First-principles data

With r²SCAN, we obtain for the (100) face of Au2 Bi1 In2 (No. 36) (6.4 Å film) an E$_{vac}$ − E$_{F}$ of 4.24 eV.
With r²SCAN, we obtain for the (100) surface of Zn2Cr3O8 (C2/m) (14.2 Å film) an E$_{vac}$ − E$_{F}$ of 5.72 eV.
Calculations on the (100) surface of YSc2ZrSb2 (I4mm) (4.2 Å film) with HSE06 yield an E$_{vac}$ − E$_{F}$ of 3.42 eV.
Calculations on a (100) thin film of Al2 Ir2 La1 (about 8 Å thick (on the ordered crystal's own axes), with In for the outermost Al) with PBEsol yield an E$_{vac}$ − E$_{F}$ of 3.94 eV.
With r²SCAN, we obtain for the (100) surface of Ni4Cu3Zn (I4/mmm) (4.0 Å film) (remark: doubtful: the cells may be in different spin or electronic states, so their differences needn't come from the stated change) an E$_{vac}$ − E$_{F}$ of 4.74 eV.
With optB88-vdW, we obtain for the (001) face of Au1 Hf2 Pd2 (No. 63) (9.7 Å film) an E$_{vac}$ − E$_{F}$ of 3.98 eV.
Calculations on the (100) face of MoSi2-type Au$_{2}$Al (11.7 Å film) with r2SCAN+SOC yield an E$_{vac}$ − E$_{F}$ of 4.61 eV.
With HSE06, we obtain for the (101) face of Co1 In2 (No. 140) (8.4 Å film) an E$_{vac}$ − E$_{F}$ of 4.26 eV.
Calculations on a Cl substitutional on Se (ClSe) (next to 2 Pt and 1 Ta) in a sheet of Pt1 S2 Se2 Ta1 (12.5% Cl) with PBEsol yield an E$_{vac}$ − E$_{F}$ of 5.01 eV.
With HSE06, we obtain for the (0001) surface of Ta2Nb5 (R-3m) (19.9 Å film) an E$_{vac}$ − E$_{F}$ of 3.92 eV.
With HSE06, we obtain for the (001) face of Si6 V1 W2 (No. 21) (19.3 Å film) an E$_{vac}$ − E$_{F}$ of 4.32 eV.
Calculations on a Ga substitutional on Mn (Ga$_{Mn}$) in a sheet of Mn3 Te8 V1 (1 in 9) with optB88-vdW yield an E$_{vac}$ − E$_{F}$ of 5.05 eV.
Calculations on the (100) face of In3 Sn1 (No. 139) (9.4 Å film) with HSE06 yield an E$_{vac}$ − E$_{F}$ of 3.98 eV.
Calculations on the (11$\bar{2}$0) face of C3 N1 Ti2 V2 (No. 166) (4.4 Å film) with PBEsol yield an E$_{vac}$ − E$_{F}$ of 4.08 eV.
Calculations on the (010) face of Ir1 Si2 Ti2 (No. 12) (5.8 Å film) with r²SCAN yield an E$_{vac}$ − E$_{F}$ of 4.50 eV.
Calculations on the (100) face of orthogersdorffite (nickel arsenic sulfide) (5.6 Å film) with r2SCAN+SOC yield an E$_{vac}$ − E$_{F}$ of 5.09 eV.
With r²SCAN, we obtain for a (0001) thin film of Ir2 Mg6 Rh1 (about 8 Å thick (on the ordered crystal's own axes)) an E$_{vac}$ − E$_{F}$ of 3.22 eV.
With PBEsol+SOC, we obtain for the (001) surface of V2Ni3 (Cmcm) (4.1 Å film) an E$_{vac}$ − E$_{F}$ of 4.79 eV.
Calculations on the (010) face of Mg1 P1 Pd3 (No. 11) (7.8 Å film) with optB86b-vdW yield an E$_{vac}$ − E$_{F}$ of 4.69 eV.
Calculations on the (100) face of Mn1 Pt2 Zr1 (No. 139) (8.0 Å film) with HSE06 yield an E$_{vac}$ − E$_{F}$ of 4.10 eV.
With HSE06, we obtain for the (100) face of In1 Pt1 Rh1 Sc1 (No. 119) (12.8 Å film) an E$_{vac}$ − E$_{F}$ of 3.96 eV.
Calculations on the (10$\bar{1}$0) face of Cu1 Y1 Zn1 (No. 189) (18.3 Å film) with HSE06 yield an E$_{vac}$ − E$_{F}$ of 3.19 eV.
With LDA, we obtain for the (100) face of Cu2 Ge2 Np1 (No. 139) (8.0 Å film) an E$_{vac}$ − E$_{F}$ of 4.24 eV.
With PBEsol, we obtain for the (010) face of Se4 V3 (No. 12) (5.0 Å film) (remark: not the ground state) an E$_{vac}$ − E$_{F}$ of 5.01 eV.